Relaxed structures from a DFT study of an N vacancy near the interface of Si3N4 on the polar faces of Al0.25Ga0.75N

They can include metastable forms and reference structures, such as a clean host or a free molecule. Learned potentials proposed many of the starting structures, and made any amorphous part.

A periodic cell (Al20Ga55H21N145Si50, net moment 1 μB), relaxed in r2SCAN:
291
Lattice="11.4786 0 0 -0.4415 11.4701 0 -0.3003 -0.2072 23.7841" pbc="T T T"
H 7.221 10.343 0.017
N 10.194 1.196 0.466
N 0.039 6.625 0.538
N 9.173 4.403 0.677
N 6.982 1.984 0.775
N 3.826 2.716 0.832
N 0.745 3.516 0.833
N 6.082 5.027 0.757
N 2.118 8.902 0.833
N 10.554 9.68 0.81
N 4.304 11.084 0.783
N 1.629 0.419 0.941
N 3.094 5.809 0.931
N 8.295 7.371 0.908
N 5.234 8.045 0.899
N 7.456 10.428 0.997
Ga 8.735 2.498 1.232
Ga 10.131 7.857 1.32
Al 9.239 10.97 1.298
Ga 6.53 0.287 1.429
Ga 3.352 0.897 1.435
Al 0.395 1.678 1.35
Ga 5.682 3.193 1.394
Ga 2.572 4.103 1.447
Ga 10.948 4.87 1.394
Ga 7.828 5.572 1.434
Al 4.755 6.273 1.44
Ga 1.786 7.053 1.368
Al 0.83 10.19 1.404
Ga 6.977 8.636 1.53
Ga 3.893 9.333 1.49
N 8.774 2.53 3.242
N 9.21 10.948 3.217
N 0.343 1.769 3.263
N 10.951 4.859 3.304
N 10.087 7.852 3.281
N 0.845 10.087 3.314
N 6.513 0.223 3.37
N 3.477 0.969 3.379
N 5.648 3.337 3.35
N 2.563 4.073 3.395
N 7.809 5.559 3.358
N 4.809 6.343 3.363
N 1.723 7.125 3.363
N 6.931 8.625 3.439
N 3.882 9.333 3.414
Ga 1.668 0.459 3.907
Ga 10.078 1.256 3.924
Ga 6.983 2.031 3.927
Ga 9.187 4.302 3.943
Al 3.028 5.845 3.922
Ga 10.529 9.661 3.916
Ga 3.888 2.772 3.98
Ga 0.791 3.535 3.956
Al 6.071 5.073 3.969
Ga -0.046 6.623 3.982
Ga 8.314 7.355 3.967
Al 5.2 8.091 4.009
Al 2.122 8.869 3.988
Ga 7.438 10.445 3.958
Ga 4.328 11.157 4.026
N 2.979 5.872 5.849
N 1.671 0.487 5.877
N 10.069 1.254 5.873
N 6.965 1.984 5.897
N 3.875 2.781 5.921
N 0.755 3.577 5.908
N 9.232 4.327 5.894
N 6.083 5.07 5.857
N -0.049 6.584 5.932
N 8.309 7.381 5.903
N 5.169 8.152 5.889
N 2.144 8.875 5.888
N 10.509 9.672 5.866
N 7.394 10.475 5.909
N 4.348 11.151 5.975
Al 6.524 0.238 6.522
Ga 3.435 0.992 6.543
Ga 0.357 1.771 6.528
Ga 8.739 2.528 6.504
Ga 5.648 3.287 6.532
Ga 2.549 4.081 6.521
Al 10.962 4.832 6.517
Ga 7.85 5.581 6.497
Ga 4.752 6.347 6.526
Al 1.7 7.123 6.492
Ga 10.088 7.891 6.518
Ga 6.952 8.664 6.504
Al 3.871 9.391 6.52
Ga 0.807 10.169 6.526
Ga 9.182 10.943 6.517
N 6.508 0.251 8.425
N 8.73 2.541 8.445
N 10.967 4.835 8.415
N 7.797 5.583 8.434
N 1.699 7.139 8.384
N 3.894 9.366 8.411
N 3.402 1.042 8.499
N 0.38 1.752 8.487
N 5.606 3.321 8.491
N 2.588 4.051 8.485
N 4.799 6.353 8.491
N 10.071 7.928 8.457
N 6.912 8.652 8.451
N 0.809 10.229 8.493
N 9.17 10.954 8.462
Ga 9.177 4.348 9.027
Ga -0.062 6.644 9.037
Ga 8.282 7.386 9.021
Al 5.186 8.131 9.048
Al 1.683 0.509 9.102
Ga 10.062 1.269 9.082
Ga 6.956 2.031 9.084
Al 3.873 2.794 9.098
Ga 0.816 3.558 9.12
Al 6.079 5.067 9.061
Ga 2.988 5.86 9.108
Ga 2.121 8.909 9.109
Ga 10.509 9.72 9.133
Ga 7.393 10.44 9.072
Ga 4.28 11.174 9.058
N 8.303 7.403 10.934
N 5.161 8.142 10.947
N 1.641 0.557 10.985
N 10.043 1.329 11.026
N 3.878 2.808 10.998
N 9.18 4.353 10.954
N 6.098 5.04 10.96
N -0.033 6.7 10.968
N 7.384 10.443 11.033
N 4.233 11.101 10.999
N 7.019 2.017 11.057
N 0.796 3.553 11.118
N 2.924 5.909 11.065
N 2.13 8.897 11.086
N 10.463 9.778 11.116
Ga 10.955 4.918 11.53
Ga 6.433 0.207 11.585
Al 0.325 1.765 11.617
Al 8.772 2.611 11.561
Ga 5.645 3.256 11.628
Ga 7.839 5.641 11.601
Ga 4.751 6.318 11.573
Ga 10.061 7.942 11.597
Ga 6.95 8.63 11.573
Al 3.874 9.337 11.629
Ga 3.414 1.006 11.683
Al 1.644 7.176 11.71
Ga 9.092 11.056 11.71
Ga 2.584 4.104 11.781
Ga 0.803 10.254 11.768
H 0.243 1.557 13.195
H 3.578 1.076 13.254
N 6.109 0.036 13.429
N 8.977 2.938 13.367
N 10.825 5.229 13.474
N 8.083 5.754 13.524
N 4.976 6.157 13.474
N 9.962 7.833 13.493
N 6.957 8.292 13.464
N 1.359 7.342 13.598
N 3.985 8.788 13.641
N 5.596 3.157 13.736
N 2.962 4.298 13.659
N 9.044 -0.035 13.77
H 6.571 3.423 13.924
H 0.022 4.564 13.879
Si 9.176 4.552 13.946
Si 8.376 7.41 14.017
H 4.254 9.712 14.021
Si -0.234 6.889 14.138
Si 5.458 7.659 14.075
Si 4.563 4.68 14.218
H 0.496 2.627 14.251
H 9.35 10.913 14.277
Si 5.683 1.366 14.485
Si 8.904 1.693 14.532
Si 2.376 8.381 14.541
Si 6.984 11.168 14.477
N 0.607 3.331 14.997
N 7.331 1.376 15.147
Si 2.209 3.876 15.123
Si 1.092 10.353 15.114
N 1.669 0.618 15.274
N 10.816 10.48 15.479
N 9.252 4.238 15.604
N 10.199 1.74 15.689
N 3.405 2.705 15.689
N 8.472 7.836 15.726
N 4.722 0.447 15.78
N 5.703 7.652 15.777
N 6.621 10.169 15.793
N 4.715 4.83 15.949
N -0.376 6.785 15.884
Si 0.01 0.677 16.002
Si 10.678 3.372 16.02
Si 3.078 1.129 16.113
H 9.096 5.011 16.24
N 2.846 7.933 16.16
N 1.965 5.225 16.254
Si 7.058 8.58 16.309
Si 4.554 3.329 16.836
Si 9.811 7.563 16.765
Si 4.432 7.891 16.834
Si 5.309 10.846 16.799
N 1.36 9.997 16.893
H 6.466 2.074 16.953
Si 0.513 5.724 17.01
Si 3.459 5.386 17.07
Si -0.306 10.138 17.153
N 4.293 9.552 17.424
N -0.377 4.169 17.458
N 5.718 2.36 17.59
Si 2.566 9.116 17.566
N 2.581 1.337 17.746
H 6.833 6.015 17.697
N -0.14 0.27 17.778
N 10.317 8.884 17.803
N 9.417 6.398 17.949
N 6.876 0.109 18.049
N 3.503 3.979 18.049
N 4.13 6.646 18.01
N 7.1 8.75 18.022
H 2.062 0.575 18.158
H 8.759 2.107 18.478
N 0.633 6.716 18.458
Si 7.946 5.959 18.657
Si 2.684 2.7 18.774
Si 7.394 10.344 18.751
N 9.666 2.175 18.934
Si 10.08 3.856 18.892
Si 5.92 1.258 19.023
Si 10.393 0.656 19.213
N 8.371 4.394 19.204
Si 10.589 6.482 19.232
N 2.164 8.79 19.273
N 9.006 10.65 19.352
Si 10.131 9.269 19.501
Si 6.523 8.104 19.591
Si 4.306 6.241 19.72
N 4.993 -0.101 19.823
N 1.326 2.995 19.822
Si 1.626 7.22 19.832
N 3.849 2.258 19.942
N 10.948 4.94 19.928
N 5.45 4.867 20.037
N 7.518 6.835 20.106
N 6.42 2.444 20.248
N 2.588 5.816 20.156
N 9.921 7.743 20.178
N 4.922 7.899 20.166
N 6.663 9.733 20.188
Si 7.126 4.014 20.303
N 2.158 0.289 20.365
Si 1.142 4.617 20.474
N -0.01 9.863 20.462
Si 1.736 10.031 20.474
Si 4.909 3.333 20.613
Si 3.788 0.713 20.652
Si 4.801 9.711 20.683
Si 1.138 1.568 20.903
H -0.373 10.695 20.95
N 10.998 0.92 20.969
Si 8.714 7.349 21.327
N 0.719 7.339 21.434
H 0.181 8.205 21.384
N 3.155 9.861 21.568
Si 7.282 10.073 21.784
N 8.382 0.262 22.008
N 7.351 4.303 22.04
N 0.781 4.804 22.185
N 9.558 6.004 22.214
N 8.227 8.723 22.181
H 7.577 0.808 22.338
N 4.082 0.934 22.33
N 4.502 3.63 22.26
N 5.551 10.138 22.28
Si 9.817 1.24 22.353
N 1.667 2.272 22.394
N 10.108 3.017 22.369
H 5.469 6.129 22.381
Si -0.155 6.217 22.508
Si 8.96 4.387 22.688
Si 5.761 4.739 22.786
Si 4.065 10.824 22.823
Si 3.42 2.4 22.898
Si 0.369 3.328 22.894
H 1.897 8.676 23.596
H 10.201 9.447 23.569
H 7.938 7.331 23.681
H 4.96 7.899 23.662

A periodic cell (Al20Ga55H21N145Si50, net moment 1 μB), relaxed in r2SCAN:
291
Lattice="11.4786 0 0 -0.4415 11.4701 0 -0.3003 -0.2072 23.7841" pbc="T T T"
H 7.198 10.367 0.022
N 10.199 1.199 0.467
N 0.037 6.624 0.545
N 9.174 4.407 0.672
N 6.078 5.031 0.739
N 6.987 1.991 0.781
N 3.833 2.723 0.832
N 0.745 3.517 0.842
N 2.121 8.909 0.837
N 10.557 9.683 0.81
N 4.318 11.108 0.808
N 1.635 0.423 0.944
N 3.092 5.814 0.935
N 8.293 7.377 0.901
N 5.232 8.054 0.897
N 7.457 10.436 0.998
Ga 8.742 2.501 1.226
Ga 10.129 7.861 1.318
Al 9.24 10.974 1.294
Ga 6.54 0.3 1.449
Ga 3.354 0.908 1.443
Al 0.396 1.679 1.351
Ga 5.687 3.203 1.391
Ga 2.572 4.107 1.447
Ga 10.946 4.873 1.395
Ga 7.825 5.577 1.421
Al 4.755 6.279 1.432
Ga 1.785 7.059 1.367
Al 0.831 10.194 1.403
Ga 6.977 8.643 1.526
Ga 3.895 9.345 1.49
N 8.772 2.535 3.242
N 9.207 10.952 3.216
N 0.34 1.77 3.264
N 5.646 3.344 3.349
N 10.947 4.862 3.305
N 7.804 5.564 3.349
N 10.082 7.856 3.28
N 0.842 10.091 3.314
N 6.513 0.231 3.385
N 3.474 0.977 3.386
N 2.56 4.077 3.396
N 4.807 6.349 3.36
N 1.72 7.13 3.363
N 6.928 8.63 3.437
N 3.88 9.34 3.415
Ga 1.664 0.462 3.907
Ga 10.074 1.259 3.922
Ga 6.981 2.041 3.93
Ga 9.181 4.307 3.938
Al 3.025 5.851 3.918
Ga 10.525 9.665 3.911
Ga 3.887 2.778 3.981
Ga 0.787 3.537 3.951
Al 6.068 5.08 3.965
Ga -0.05 6.628 3.979
Ga 8.309 7.358 3.962
Al 5.197 8.098 4.007
Al 2.119 8.875 3.985
Ga 7.437 10.449 3.96
Ga 4.325 11.162 4.029
N 2.972 5.878 5.849
N 1.664 0.49 5.876
N 10.061 1.257 5.872
N 6.955 1.992 5.901
N 3.871 2.785 5.923
N 0.746 3.578 5.903
N 9.22 4.333 5.891
N 6.076 5.076 5.855
N -0.056 6.589 5.932
N 8.3 7.383 5.902
N 5.16 8.158 5.89
N 2.137 8.882 5.886
N 10.502 9.678 5.862
N 7.387 10.479 5.911
N 4.34 11.155 5.978
Al 6.516 0.243 6.519
Ga 3.426 0.996 6.542
Ga 0.349 1.771 6.525
Ga 8.731 2.532 6.499
Ga 5.641 3.297 6.536
Ga 2.539 4.083 6.508
Al 10.951 4.834 6.506
Ga 7.84 5.585 6.498
Ga 4.747 6.352 6.521
Al 1.692 7.133 6.489
Ga 10.078 7.899 6.51
Ga 6.944 8.669 6.501
Al 3.86 9.396 6.521
Ga 0.799 10.173 6.526
Ga 9.176 10.946 6.517
N 6.496 0.256 8.423
N 8.718 2.544 8.441
N 10.949 4.831 8.402
N 7.781 5.585 8.441
N 1.687 7.153 8.386
N 10.058 7.937 8.447
N 3.876 9.371 8.415
N 3.389 1.045 8.498
N 0.368 1.75 8.485
N 5.596 3.335 8.502
N 2.573 4.049 8.47
N 4.79 6.36 8.491
N 6.901 8.656 8.452
N 0.795 10.234 8.491
N 9.16 10.954 8.461
Ga 9.163 4.347 9.025
Ga -0.083 6.641 9.005
Ga 8.276 7.39 9.013
Al 5.173 8.141 9.04
Al 1.67 0.506 9.11
Ga 10.047 1.27 9.075
Ga 6.945 2.036 9.078
Al 3.858 2.797 9.089
Ga 0.799 3.557 9.105
Al 6.064 5.081 9.077
Ga 2.975 5.857 9.074
Ga 2.101 8.93 9.132
Ga 10.503 9.726 9.145
Ga 7.384 10.446 9.067
Ga 4.268 11.178 9.056
N -0.065 6.683 10.93
N 8.304 7.403 10.928
N 5.151 8.155 10.942
N 1.626 0.55 10.99
N 10.022 1.328 11.016
N 7.001 2.027 11.05
N 3.861 2.812 10.989
N 9.156 4.348 10.954
N 6.067 5.075 11.008
N 2.906 5.897 11.025
N 7.369 10.449 11.03
N 4.218 11.106 10.996
N 0.774 3.547 11.101
N 2.099 8.922 11.12
N 10.452 9.779 11.124
Ga 10.936 4.907 11.524
Ga 4.705 6.352 11.543
Ga 6.953 8.632 11.549
Ga 6.416 0.215 11.58
Al 0.305 1.758 11.598
Al 8.754 2.605 11.564
Ga 5.625 3.259 11.618
Ga 7.842 5.65 11.608
Al 1.609 7.164 11.612
Ga 10.066 7.939 11.585
Al 3.864 9.35 11.645
Ga 3.396 1.008 11.67
Ga 9.08 11.056 11.711
Ga 2.553 4.093 11.761
Ga 0.757 10.291 11.895
H 3.562 1.074 13.246
H 0.194 1.521 13.169
N 6.089 0.051 13.418
N 8.957 2.921 13.372
N 7.026 8.251 13.432
N 10.813 5.174 13.468
N 8.075 5.75 13.542
N 1.455 7.117 13.505
N 10.051 7.777 13.481
N 4.611 6.308 13.553
N 4.046 8.714 13.613
N 5.578 3.189 13.697
N 2.909 4.248 13.654
N 9.021 -0.036 13.77
H 6.549 3.447 13.914
H -0.011 4.475 13.865
Si 9.166 4.529 13.955
Si 8.455 7.399 14.028
Si -0.159 6.805 14.135
Si 5.553 7.733 14.111
H 0.409 2.537 14.236
Si 4.498 4.617 14.221
Si 2.984 7.317 14.217
H 3.906 9.562 14.174
H 9.308 10.902 14.293
Si 5.639 1.358 14.496
Si 0.876 10.546 14.466
Si 6.961 11.188 14.465
Si 8.88 1.689 14.553
N 0.54 3.259 14.958
N 7.294 1.388 15.146
Si 2.149 3.762 15.123
N 1.602 0.64 15.247
N 10.845 10.438 15.448
N 9.234 4.209 15.61
N 10.153 1.687 15.732
N 3.406 2.654 15.673
N 8.553 7.875 15.717
N 4.706 0.407 15.776
N 5.824 7.659 15.797
N 6.645 10.172 15.778
N 4.719 4.812 15.908
N -0.331 6.742 15.876
N 3.186 7.21 15.869
Si -0.015 0.623 16.037
Si 10.65 3.322 16.031
Si 3.035 1.068 16.102
N 1.873 5.055 16.242
H 9.083 4.977 16.252
Si 7.141 8.604 16.329
Si 4.499 3.367 16.849
Si 9.886 7.569 16.759
Si 4.463 7.815 16.8
Si 5.329 10.838 16.767
H 6.429 2.105 16.942
Si 3.406 5.569 16.871
Si 0.506 5.658 17.02
N 1.572 9.914 17
Si -0.083 10.058 17.082
N 4.318 9.467 17.358
N 11.073 4.13 17.465
N 5.673 2.367 17.577
N 2.55 1.349 17.731
H 6.873 6.009 17.684
N -0.06 0.197 17.765
N 10.438 8.874 17.778
N 9.456 6.398 17.937
N 3.462 4.059 18.012
N 4.148 6.643 18.035
N 7.148 8.767 18.034
Si 2.715 9.398 17.971
N 6.834 0.094 18.051
H 2.005 0.617 18.165
H 8.8 2.06 18.438
N 0.689 6.686 18.475
Si 7.982 5.954 18.648
Si 2.699 2.743 18.727
Si 7.402 10.357 18.763
N 9.697 2.135 18.914
Si 10.087 3.827 18.904
Si 5.854 1.271 19.001
Si 10.441 0.62 19.181
N 8.388 4.379 19.2
Si 10.625 6.468 19.229
N 9.034 10.636 19.324
N 2.24 8.791 19.498
Si 10.181 9.264 19.464
Si 6.546 8.109 19.595
Si 4.323 6.209 19.709
N 3.915 2.218 19.85
N 1.381 2.99 19.845
N 4.497 11.29 19.808
N 10.967 4.918 19.927
Si 1.655 7.192 19.886
N 5.476 4.847 20.031
N 7.543 6.833 20.094
N 6.432 2.417 20.242
N 2.619 5.804 20.211
N 9.948 7.74 20.155
N 4.949 7.894 20.189
N 6.676 9.74 20.2
Si 7.137 3.992 20.292
N 2.163 0.275 20.421
Si 1.168 4.608 20.485
N -0.019 9.855 20.53
Si 3.793 0.708 20.647
Si 4.922 3.316 20.595
Si 4.809 9.678 20.739
Si 1.722 10.031 20.652
Si 1.15 1.571 20.915
N 11.013 0.923 20.962
H -0.405 10.697 20.981
Si 8.74 7.351 21.311
H 0.166 8.183 21.388
N 0.717 7.325 21.458
N 3.162 9.85 21.701
Si 7.309 10.072 21.788
N 8.403 0.26 22
N 7.357 4.289 22.031
N 4.491 3.633 22.234
N 0.787 4.798 22.196
N 9.565 5.999 22.209
N 8.25 8.717 22.178
H 7.591 0.812 22.303
N 4.118 0.956 22.318
Si 9.831 1.241 22.34
N 5.579 10.154 22.304
N 1.674 2.269 22.41
N 10.115 3.016 22.37
H 5.478 6.13 22.362
Si -0.154 6.206 22.517
Si 8.964 4.385 22.681
Si 5.762 4.739 22.763
Si 3.427 2.405 22.898
Si 0.374 3.325 22.902
Si 4.094 10.85 22.855
H 1.912 8.685 23.601
H 10.202 9.448 23.569
H 7.942 7.343 23.674
H 4.955 7.909 23.66

A periodic cell (Al20Ga55H21N145Si50, charge +1), relaxed in r2SCAN:
291
Lattice="11.4786 0 0 -0.4415 11.4701 0 -0.3003 -0.2072 23.7841" pbc="T T T"
H 7.221 10.345 0.021
N 10.192 1.196 0.471
N 0.037 6.624 0.543
N 9.171 4.402 0.679
N 6.981 1.985 0.778
N 3.825 2.716 0.835
N 0.743 3.515 0.837
N 6.079 5.028 0.758
N 2.116 8.903 0.838
N 10.553 9.68 0.814
N 4.302 11.086 0.789
N 3.092 5.81 0.938
N 8.293 7.371 0.91
N 5.231 8.046 0.9
N 1.628 0.419 0.95
N 7.455 10.428 1.001
Ga 8.733 2.498 1.23
Ga 10.129 7.857 1.32
Al 9.237 10.969 1.299
Ga 6.529 0.289 1.428
Ga 3.351 0.898 1.437
Al 0.393 1.678 1.352
Ga 5.681 3.195 1.392
Ga 2.57 4.102 1.446
Ga 10.945 4.869 1.394
Ga 7.826 5.572 1.432
Al 4.754 6.273 1.438
Ga 1.784 7.053 1.368
Al 0.828 10.189 1.406
Ga 6.975 8.636 1.528
Ga 3.891 9.334 1.491
N 8.772 2.53 3.243
N 9.21 10.947 3.221
N 0.342 1.768 3.268
N 10.95 4.857 3.305
N 10.085 7.852 3.284
N 0.843 10.086 3.321
N 6.512 0.223 3.371
N 3.475 0.969 3.384
N 5.647 3.336 3.351
N 2.561 4.071 3.396
N 7.808 5.557 3.358
N 4.809 6.342 3.364
N 1.722 7.125 3.368
N 6.93 8.624 3.438
N 3.881 9.332 3.418
Ga 1.667 0.458 3.902
Ga 10.075 1.256 3.919
Ga 6.982 2.031 3.922
Ga 9.186 4.301 3.939
Al 3.029 5.843 3.914
Ga 10.527 9.659 3.913
Ga 3.888 2.773 3.975
Ga 0.791 3.536 3.95
Al 6.071 5.072 3.966
Ga -0.047 6.621 3.975
Ga 8.311 7.353 3.959
Al 5.2 8.089 4.004
Al 2.121 8.868 3.986
Ga 7.435 10.443 3.951
Ga 4.329 11.157 4.019
N 2.981 5.867 5.846
N 1.67 0.484 5.886
N 10.067 1.254 5.872
N 6.965 1.983 5.896
N 3.876 2.781 5.92
N 0.756 3.577 5.907
N 9.232 4.326 5.894
N 6.083 5.067 5.856
N -0.049 6.58 5.93
N 8.307 7.377 5.9
N 5.17 8.147 5.887
N 2.144 8.874 5.897
N 10.508 9.67 5.875
N 7.391 10.472 5.906
N 4.349 11.151 5.973
Al 6.525 0.239 6.514
Ga 3.442 0.994 6.527
Ga 0.351 1.775 6.513
Ga 8.736 2.529 6.498
Ga 5.648 3.286 6.526
Ga 2.55 4.078 6.514
Al 10.96 4.829 6.511
Ga 7.849 5.577 6.489
Ga 4.753 6.343 6.519
Al 1.699 7.112 6.476
Ga 10.083 7.88 6.501
Ga 6.953 8.662 6.494
Al 3.88 9.39 6.504
Ga 0.806 10.167 6.515
Ga 9.174 10.946 6.501
N 6.507 0.251 8.422
N 8.73 2.54 8.444
N 10.967 4.832 8.414
N 7.796 5.577 8.431
N 1.7 7.122 8.376
N 10.065 7.911 8.447
N 6.914 8.65 8.448
N 3.906 9.365 8.402
N 3.41 1.044 8.49
N 0.373 1.759 8.479
N 5.608 3.319 8.49
N 2.589 4.045 8.485
N 4.8 6.35 8.49
N 0.807 10.223 8.527
N 9.158 10.958 8.452
Al 1.689 0.541 9.048
Ga 9.176 4.346 9.024
Ga -0.063 6.635 9.029
Ga 8.274 7.375 9.012
Al 5.195 8.123 9.041
Ga 2.152 8.877 9.043
Ga 4.286 11.176 9.05
Ga 10.057 1.271 9.075
Ga 6.956 2.032 9.08
Al 3.879 2.795 9.093
Ga 0.815 3.562 9.115
Al 6.08 5.063 9.057
Ga 2.996 5.848 9.104
Ga 10.462 9.699 9.071
Ga 7.383 10.438 9.067
N 8.302 7.4 10.927
N 5.161 8.139 10.942
N 1.643 0.554 10.963
N 10.044 1.324 11.022
N 3.877 2.8 10.999
N 9.184 4.353 10.952
N 6.097 5.037 10.96
N -0.029 6.697 10.963
N 7.385 10.439 11.032
N 4.234 11.099 10.994
N 7.021 2.017 11.056
N 0.799 3.544 11.121
N 2.926 5.909 11.064
N 2.14 8.891 11.075
N 10.445 9.765 11.103
Ga 0.795 10.215 11.28
Ga 10.956 4.911 11.533
Ga 6.437 0.211 11.589
Al 0.314 1.766 11.619
Al 8.772 2.613 11.56
Ga 5.648 3.255 11.631
Ga 7.838 5.636 11.602
Ga 4.755 6.315 11.574
Ga 10.053 7.913 11.597
Ga 6.952 8.625 11.571
Al 3.898 9.34 11.632
Ga 3.431 1.005 11.683
Al 1.643 7.157 11.716
Ga 9.076 11.068 11.718
Ga 2.587 4.101 11.787
H 3.496 1.029 13.25
H 0.266 1.499 13.189
N 6.11 0.049 13.432
N 8.993 2.939 13.364
N 10.833 5.237 13.475
N 8.09 5.758 13.522
N 4.978 6.162 13.473
N 9.962 7.842 13.49
N 6.959 8.295 13.46
N 1.354 7.37 13.591
N 3.986 8.798 13.633
N 5.599 3.159 13.741
N 2.964 4.306 13.659
N 9.051 -0.038 13.768
H 6.574 3.43 13.924
H 0.029 4.571 13.884
Si 9.183 4.555 13.948
Si 8.376 7.414 14.022
H 4.261 9.719 14.018
Si -0.236 6.899 14.144
Si 5.464 7.66 14.076
Si 4.564 4.686 14.224
H 0.504 2.621 14.259
H 9.35 10.908 14.28
Si 5.702 1.377 14.503
Si 8.916 1.698 14.536
Si 2.386 8.389 14.537
Si 6.986 11.17 14.48
N 0.611 3.332 14.994
Si 2.211 3.884 15.125
N 7.347 1.379 15.15
Si 1.119 10.355 15.236
N 1.682 0.613 15.295
N 10.833 10.48 15.505
N 9.257 4.237 15.603
N 10.209 1.741 15.69
N 3.411 2.716 15.687
N 8.473 7.841 15.727
N 4.731 0.456 15.785
N 5.704 7.659 15.776
N 6.622 10.173 15.795
N -0.375 6.796 15.887
Si 0.012 0.681 16.027
Si 10.683 3.375 16.025
N 4.715 4.84 15.953
Si 3.093 1.145 16.124
H 9.091 5.004 16.244
N 1.963 5.236 16.25
N 2.844 7.954 16.153
Si 7.059 8.585 16.316
Si 4.558 3.341 16.843
Si 9.807 7.566 16.773
Si 4.432 7.897 16.831
Si 5.315 10.851 16.81
H 6.477 2.092 16.97
Si 0.513 5.73 17.017
N 1.354 9.987 16.953
Si 3.453 5.392 17.074
Si -0.325 10.143 17.191
N 4.295 9.555 17.429
N -0.373 4.173 17.46
N 5.718 2.369 17.596
Si 2.578 9.109 17.604
N 2.585 1.344 17.749
H 6.834 6.019 17.698
N -0.142 0.278 17.796
N 10.299 8.885 17.819
N 3.498 3.985 18.048
N 9.418 6.396 17.952
N 4.116 6.658 18.009
N 7.098 8.755 18.026
N 6.874 0.114 18.055
H 2.082 0.577 18.169
H 8.739 2.116 18.525
N 0.633 6.724 18.462
Si 7.945 5.96 18.662
Si 2.686 2.705 18.782
Si 7.391 10.348 18.761
N 9.665 2.18 18.939
Si 10.079 3.86 18.898
Si 5.912 1.262 19.032
Si 10.387 0.662 19.233
N 8.371 4.396 19.207
Si 10.589 6.484 19.238
N 2.171 8.785 19.297
N 9.003 10.654 19.362
Si 10.122 9.269 19.522
Si 6.522 8.105 19.597
Si 4.304 6.243 19.724
N 4.991 -0.104 19.827
N 1.33 2.995 19.829
Si 1.624 7.218 19.848
N 3.859 2.256 19.937
N 10.951 4.942 19.93
N 5.447 4.869 20.034
N 7.517 6.836 20.11
N 2.587 5.814 20.16
N 9.92 7.74 20.188
N 4.92 7.899 20.169
N 6.662 9.733 20.194
N 6.422 2.446 20.254
Si 7.126 4.017 20.308
N 2.158 0.288 20.367
Si 1.144 4.616 20.481
N -0.013 9.864 20.471
Si 1.735 10.032 20.491
Si 4.91 3.335 20.617
Si 3.788 0.713 20.657
Si 4.799 9.71 20.692
Si 1.138 1.567 20.909
N 10.999 0.919 20.977
H -0.373 10.699 20.956
Si 8.711 7.346 21.335
N 0.717 7.338 21.443
H 0.18 8.205 21.395
N 3.154 9.862 21.581
Si 7.282 10.073 21.791
N 8.381 0.263 22.01
N 7.349 4.306 22.043
N 0.779 4.802 22.19
N 9.556 6.001 22.219
N 8.227 8.723 22.187
H 7.574 0.811 22.332
N 4.082 0.937 22.333
N 4.498 3.633 22.262
N 5.55 10.139 22.286
Si 9.814 1.241 22.36
N 1.666 2.271 22.399
N 10.106 3.016 22.373
H 5.466 6.132 22.383
Si -0.158 6.215 22.514
Si 8.958 4.385 22.691
Si 5.758 4.742 22.788
Si 4.065 10.827 22.829
Si 3.419 2.401 22.901
Si 0.367 3.326 22.898
H 1.896 8.677 23.6
H 10.199 9.449 23.573
H 7.937 7.332 23.684
H 4.955 7.902 23.663
